Calculated properties

- WTiC₂ (R3̄m), (101̄0) slab, 5.3-Å-thick slab: PBEsol DOS within ~0.2 eV of E_F 0.470 states/eV per atom
- TiSiGe (F222), (110) slab, 4.2-Å-thick slab: optB88-vdW (remark: doubtful) DOS within ~0.2 eV of E_F 0.396 states/eV per atom
- AuCuSn2, (10-10) film, about 7 Å thick, with Ga for the outermost Sn: PBEsol DOS within ~0.2 eV of E_F 0.390 states/eV per atom
- alpha-zirconium monosilicide, (100) slab, 10.4-Å-thick slab: r2SCAN DOS within ~0.2 eV of E_F 0.493 states/eV per atom
- PtPdGe₂ (P2₁/m): PBEsol DOS within ~0.2 eV of E_F 0.259 states/eV per atom
- antifluorite diberyllium boride, (111) slab, 10.6-Å-thick slab: r2SCAN+D3(BJ) DOS within ~0.2 eV of E_F 0.290 states/eV per atom
- TiNbO₄ (I4̄m2), (100) slab, 7.8-Å-thick slab: PBE DOS within ~0.2 eV of E_F 0.188 states/eV per atom
- ordered PdGe₀.₅Si₀.₅ (P2₁): PBE DOS within ~0.2 eV of E_F 0.306 states/eV per atom
- B1 zirconium(III) nitride: PBE DOS within ~0.2 eV of E_F 0.339 states/eV per atom, Fermi-surface average of v_F 10.06 10⁵ m/s
- hcp iridium, (0001) slab, 20.0-Å-thick slab: PBE DOS within ~0.2 eV of E_F 1.355 states/eV per atom
- Ca2N (R-3m), (11-20) surface, 5.3 Å film: PBEsol DOS within ~0.2 eV of E_F 0.613 states/eV per atom
- HfSiC₂, (112̄0) slab, thickness t ≈ 10 Å (ordered-cell indices), Ta substitution at the outermost Hf sites: r2SCAN DOS within ~0.2 eV of E_F 0.194 states/eV per atom